Calculated properties

| crystal | system | functional | remark | result |
|---|---|---|---|---|
| gaseous Hf(EtCp)(NMe2)⁺ | doublet, rearranged, cation of: (dimethylamido)(ethylcyclopentadienyl)hafnium | ωB97X-D3(BJ) | - | shortest hafnium–carbon distance 2.363 Å; d(Hf–N) 1.974 Å |
| gaseous HfCp2F2⁻ | doublet, anion of: bis(cyclopentadienyl)difluorohafnium | ωB97X-D3(BJ) | more diffuse functions might bind the anion more; the ion is at best metastable | shortest central atom–ligand distance d(Hf–C) 2.445 Å; largest Hf–C separation between centre and ligand 2.538 Å; distance from central Hf to ligand F 2.039 Å; ∠(Cp_cent–Hf–Cp_cent) 134 deg; θ(Cp-Hf-F) 107 deg; angle subtended at Hf by two F atoms 85 deg |
| gaseous HfCpBr2⁺ | singlet, cation of: dibromo(cyclopentadienyl)hafnium | ωB97X-D3(BJ) | - | shortest central atom–ligand distance d(Hf–C) 2.419 Å; largest Hf–C separation between centre and ligand 2.447 Å; distance from central Hf to ligand Br 2.438 Å; angle subtended at Hf by two Br atoms 116 deg; min ∠(Br–Hf–Cp) 121 deg; largest Br–Hf–cyclopentadienyl angle 122 deg |
| gaseous HfCp(NH2)3 | name: triamido(cyclopentadienyl)hafnium | ωB97X-D3(BJ) | - | shortest central atom–ligand distance d(Hf–C) 2.492 Å; largest Hf–C separation between centre and ligand 2.560 Å; distance from central Hf to ligand N 2.055 Å; minimum cyclopentadienyl–hafnium–nitrogen angle 110 deg; θ_max(Cp–Hf–N) 126 deg; minimum bond angle θ(N–Hf–N) 99 deg |
| gaseous HfCpBr3 | name: tribromo(cyclopentadienyl)hafnium | ωB97X-D3(BJ) | - | shortest central atom–ligand distance d(Hf–C) 2.467 Å; largest Hf–C separation between centre and ligand 2.478 Å; distance from central Hf to ligand Br 2.493 Å; angle subtended at Hf by two Br atoms 105 deg; min ∠(Br–Hf–Cp) 113 deg; largest Br–Hf–cyclopentadienyl angle 114 deg |
| gaseous HfCpF3 | - | PBE0-D3(BJ) | - | d_min(Hf-C), central atom to ligand 2.495 Å; longest Hf–C coordination distance at the Hf center 2.501 Å; Hf-F bond length (central atom to ligand) 1.905 Å; q(Hf) of the central atom, IAO 1.81 e; q_Bader(Hf), central atom 2.65 e |
| gaseous HfMe4⁺ | doublet, cation of: tetramethylhafnium | ωB97X-D3(BJ) | - | shortest central atom–ligand distance d(Hf–C) 2.155 Å; largest Hf–C separation between centre and ligand 2.528 Å; minimum bond angle θ(C–Hf–C) 105 deg; θ_max(C–Hf–C) 114 deg |
| gaseous HfCpF | name: (cyclopentadienyl)fluorohafnium | ωB97X-D3(BJ) | - | shortest central atom–ligand distance d(Hf–C) 2.507 Å; largest Hf–C separation between centre and ligand 2.539 Å; d(Hf–F) 1.926 Å; θ(Cp-Hf-F) 179 deg |
| gaseous HfCpMe3⁺ | doublet, cation of: (cyclopentadienyl)trimethylhafnium | ωB97X-D3(BJ) | - | shortest central atom–ligand distance d(Hf–C) 2.179 Å; largest Hf–C separation between centre and ligand 2.521 Å; angle subtended at Hf by two C atoms 103 deg; min ∠(C–Hf–Cp) 114 deg; largest C–Hf–cyclopentadienyl angle 119 deg |
| gaseous HfCp2Br2 | - | PBE0-D3(BJ) | - | d_min(Hf-C), central atom to ligand 2.471 Å; longest Hf–C coordination distance at the Hf center 2.516 Å; Hf-Br bond length (central atom to ligand) 2.563 Å; q(Hf) of the central atom, IAO 1.15 e; q_Bader(Hf), central atom 2.19 e |
| gaseous HfCp(OiPr)3 | - | PBE0-D3(BJ) | - | d_min(Hf-C), central atom to ligand 2.510 Å; longest Hf–C coordination distance at the Hf center 2.525 Å; Hf-O bond length (central atom to ligand) 1.927 Å; q(Hf) of the central atom, IAO 1.48 e; q_Bader(Hf), central atom 2.55 e |
| one Hf atom on free-standing graphene with a divacancy whose 4 rim atoms are replaced by N and O in turn | at its deepest site | r2SCAN+rVV10 | - | d_min(Hf–C) 2.12 Å |
| gaseous Hf(MeCp)2Me | name: methylbis(methylcyclopentadienyl)hafnium | ωB97X-D3(BJ) | - | shortest central atom–ligand distance d(Hf–C) 2.272 Å; largest Hf–C separation between centre and ligand 2.519 Å; C-Hf-MeCp angle 110 degrees; MeCp-Hf-MeCp angle 139 degrees |
| gaseous HfCp2⁻ | quartet, anion of: bis(cyclopentadienyl)hafnium | ωB97X-D3(BJ) | more diffuse functions might bind the anion more | shortest central atom–ligand distance d(Hf–C) 2.435 Å; largest Hf–C separation between centre and ligand 2.495 Å; ∠(Cp_cent–Hf–Cp_cent) 145 deg |
| gaseous HfCpCl⁻ | doublet, anion of: chloro(cyclopentadienyl)hafnium | ωB97X-D3(BJ) | - | shortest central atom–ligand distance d(Hf–C) 2.459 Å; largest Hf–C separation between centre and ligand 2.580 Å; d(Hf–Cl) 2.404 Å; Cl–Hf–Cp(centroid) angle 178 deg |
| gaseous HfCp2Cl⁻ | singlet, anion of: chlorobis(cyclopentadienyl)hafnium | ωB97X-D3(BJ) | - | shortest central atom–ligand distance d(Hf–C) 2.364 Å; largest Hf–C separation between centre and ligand 2.527 Å; d(Hf–Cl) 2.498 Å; Cl–Hf–Cp(centroid) angle 110 deg; ∠(Cp_cent–Hf–Cp_cent) 139 deg |
| gaseous HfEt⁺ | singlet, rearranged, cation of: ethylhafnium | ωB97X-D3(BJ) | - | shortest hafnium–carbon distance 2.088 Å |
| gaseous HfCpMe | name: (cyclopentadienyl)(methyl)hafnium | ωB97X-D3(BJ) | - | shortest central atom–ligand distance d(Hf–C) 2.225 Å; largest Hf–C separation between centre and ligand 2.545 Å; C–Hf–Cp(centroid) angle 178 deg |
| gaseous HfCp2⁺ | doublet, cation of: bis(cyclopentadienyl)hafnium | ωB97X-D3(BJ) | - | shortest central atom–ligand distance d(Hf–C) 2.387 Å; largest Hf–C separation between centre and ligand 2.469 Å; ∠(Cp_cent–Hf–Cp_cent) 142 deg |
| gaseous HfCp(NMe2)3 | - | PBE0-D3(BJ) | - | d_min(Hf-C), central atom to ligand 2.515 Å; longest Hf–C coordination distance at the Hf center 2.555 Å; Hf-N bond length (central atom to ligand) 2.044 Å; q(Hf) of the central atom, IAO 1.34 e; q_Bader(Hf), central atom 2.39 e |
| gaseous HfCp(OH) | name: (cyclopentadienyl)(hydroxo)hafnium | ωB97X-D3(BJ) | - | shortest central atom–ligand distance d(Hf–C) 2.524 Å; largest Hf–C separation between centre and ligand 2.549 Å; d(Hf–O) 1.913 Å; θ(Cp-Hf-O) 179 deg |
| gaseous HfCp2(OH)2⁻ | doublet, anion of: bis(cyclopentadienyl)dihydroxohafnium | ωB97X-D3(BJ) | more diffuse functions might bind the anion more; the ion is at best metastable | shortest central atom–ligand distance d(Hf–C) 2.481 Å; largest Hf–C separation between centre and ligand 2.556 Å; shortest central atom–ligand distance d(Hf–O) 2.078 Å; largest Hf–O separation between centre and ligand 2.113 Å; ∠(Cp_cent–Hf–Cp_cent) 132 deg; minimum cyclopentadienyl–hafnium–oxygen angle 108 deg |
| gaseous HfEtCl⁺ | doublet, rearranged, cation of: chloro(ethyl)hafnium | ωB97X-D3(BJ) | - | shortest hafnium–carbon distance 2.104 Å; d(Hf–Cl) 2.262 Å |
| gaseous HfCp2F⁻ | singlet, anion of: bis(cyclopentadienyl)fluorohafnium | ωB97X-D3(BJ) | - | shortest central atom–ligand distance d(Hf–C) 2.404 Å; largest Hf–C separation between centre and ligand 2.533 Å; d(Hf–F) 2.012 Å; ∠(Cp_cent–Hf–Cp_cent) 138 deg; θ(Cp-Hf-F) 111 deg |